At the r2SCAN+rVV10 level, Na3YBi2 (P-3m1, No. 164) shows a formation energy of -0.63 eV per atom.
According to HSE06, CaInBr3 (Cmcm, No. 63) has a calculated least direct gap of 3.98 eV.
At the r²SCAN level, CuSbS2 (Cmc21) shows a static dielectric constant of 15.1. Measurements on CuSbS2 (Pnma) find a static permittivity of 100 (295 K, at 10 GHz, along chain axis).
According to r2SCAN+rVV10, ScBi3 (R-3m, No. 166) has a formation energy of -0.25 eV per atom.
According to DD-r2SCANH with spin-orbit coupling, rock salt CsF (Fm-3m, No. 225) has a calculated band gap of 10.15 eV. As measured, it has a band gap of 9.8 eV (single crystal, direct).
At the r2SCAN+rVV10 with independent particles and HSE06's gap level, delafossite CuScO2 (R-3m, No. 166) (gap: HSE06, wavelength: 589, thickness: 500) shows an electronic permittivity by independent particles of 4.85.
According to HSE06, NbS2ICl (P-1, No. 2) has a calculated least direct gap of 2.48 eV.
At the r²SCAN level, CuTl2 (I4/mcm, No. 140) shows a calculated band gap of 0.00 eV.